DFT results

DFT-r2SCAN gives Pt2CuGa3 in R-3c an average Bader charge of Pt of -1.00 e, an average Bader charge of Cu of -0.03 e and an average Bader charge of Ga of 0.68 e.
DFT-r2SCAN predicts that Li4Be3(PO4)3Cl in P-43n has an average Bader charge of Li of 0.91 e, an average Bader charge of Be of 1.77 e, an average Bader charge of P of 3.90 e, an average Bader charge of O of -1.65 e and an average Bader charge of Cl of -0.89 e.
DFT-r2SCAN predicts that Sr2LaAu2 in P4/mbm has an average Bader charge of Sr of 1.29 e, an average Bader charge of La of 0.69 e and an average Bader charge of Au of -1.64 e.
DFT-r2SCAN gives CaZn2Sn2 in P4/nmm an average Bader charge of Ca of 1.44 e, an average Bader charge of Zn of -0.12 e and an average Bader charge of Sn of -0.60 e.